With PBEsol, we obtain for randomly placed F atoms on Co sites in CoSi2 (Fm-3m) (2.9 per 100 lattice sites, or 9% of the Co sites) (remark: many defects may have changed form on relaxing; not fully relaxed) a density of 4.87 g/cm³ and a ΔV/V0 vs. the defect-free crystal with equal site count (uncertainty ≥ 0.5 percentage points) of 1.4 %.
With PBEsol, we obtain for amorphous Ru48W12N40 (melt-quenched) (remark: a learned potential made the glass) a density of 10.7 g/cm³.
Calculations on solid Fe2(C3H6Se2)(CO)6 (C3H6Se2 has SMILES [Se-]CCC[Se-]) (molecular crystal, space group P21, 2 formula units per primitive cell, an ordered model of a disordered crystal) with rev-vdW-DF2 yield a density of 2.328 g/cm³, a unique-axis cell parameter of 13.202 angstrom and a lowest zone-centre optical phonon wavenumber of 20 cm^-1.
With rev-vdW-DF2, we obtain for solid Fe(C8H18N3)2(tmeda) (C8H18N3 has SMILES CC(C)(C)N=N[N-]C(C)(C)C) (molecular crystal, space group C2/c, 2 formula units per primitive cell) a density of 1.155 g/cm³ and a unique-axis cell parameter of 16.579 angstrom.
Calculations on ZrO2 in the tetragonal P42/nmc phase with 12.5% scandium and 6.25% molybdenum substitution on the cation sublattice (fully relaxed, single Zr26Sc4Mo2O64 SQS) with r2SCAN+rVV10 yield a density of 5.846 g/cm³ and an effective polar phonon frequency of 245 cm^-1.
With PBEsol, we obtain for a random distribution of N on the Ni sublattice of trigonal Al3Ni2 (P-3m1, trigonal) (6.0 defects per 100 lattice sites, i.e. 15% of the Ni sublattice) (remark: many defects may have changed form on relaxing) a density of 4.58 g/cm³ and a ΔV/V0 vs. the defect-free crystal with equal site count (uncertainty ≥ 0.5 percentage points) of -0.4 %.
Calculations on wurtzite GaN with Cr on 8.33% of the cation sites (stress-free, one quasi-random Ga44Cr4N48 cell) with r2SCAN+rVV10 yield a density of 6.016 g/cm³.
Calculations on the monoclinic P21/c structure of ZrO2 doped with aluminum on 12.5% of the cation sites, compensated by vacancies on 3.12% of the O sites, the dopants being clustered on neighbouring sites (Zr28Al4O62 periodic cell, no epitaxial constraint, relaxed lattice) with r2SCAN+rVV10 yield a density of 5.540 g/cm³ and an effective polar phonon frequency of 349 cm^-1.
Calculations on monoclinic (P21/c) ZrO2 with Pr on 18.8% of the cation sites and compensating vacancies on 4.69% of the O sites (stress-free, one quasi-random Zr26Pr6O61 cell) with r2SCAN+rVV10 yield a density of 5.938 g/cm³ and an effective polar phonon frequency of 310 cm^-1.
Calculations on disorder due to antisite defects in tetragonal vanadium trialuminide (Al3V) (I4/mmm, tetragonal) (D0₂₂, order parameter η = 0.00, η = 1 for full order and 0 for a random solution, moments initially aligned) with PBEsol (remark: a cell changed shape, which a film might not allow) yield a density of 3.68 g/cm³ and a ΔV/V0 vs. the defect-free crystal with equal site count (uncertainty ≥ 0.5 percentage points) of 3.3 %.
With rev-vdW-DF2, we obtain for solid Ru(C7H9O2)3 (C7H9O2 has SMILES CC(=O)C1=C([O-])CCC1) (P21/c molecular solid, 4 f.u. in each primitive cell, hypothetical packing borrowed from the analogous aluminum compound) a density of 1.664 g/cm³ and a unique-axis cell parameter of 15.565 angstrom.
Calculations on tetragonal (P42/nmc) HfO2 with S on 6.25% of the anion sites (stress-free, Hf32O60S4 cell) with r2SCAN+rVV10 (remark: the tetragonal cell is distorted, and is tetragonal only on average) yield a density of 10.105 g/cm³ and an effective polar phonon frequency of 243 cm^-1.
With PBEsol, we obtain for N atoms dispersed at random in the lattice interstices of cubic AlIr (Pm-3m, cubic) (11.8 defects/100 lattice sites, MLIP-chosen starting site) (remark: the interstitials may not be on their most stable site; many interstitials left their starting site) a density of 12.7 g/cm³ and a ΔV/V0 vs. the defect-free crystal with equal site count (uncertainty ≥ 0.5 percentage points) of 8.5 %.
With r2SCAN+rVV10, we obtain for tetragonal (P42/nmc) HfO2 with Mg on 3.12% of the cation sites and Mo on 3.12% of the cation sites (stress-free, one quasi-random Hf30MgMoO64 cell) a density of 10.217 g/cm³.